LDA gives rhombohedral Cd₅Se₄Te in R3m a cell volume per atom of 28.7 Å³ per atom.
rVV10 gives monoclinic VCl₂ (vanadous chloride) in C2/m a cell volume per atom of 21.1 Å³ per atom.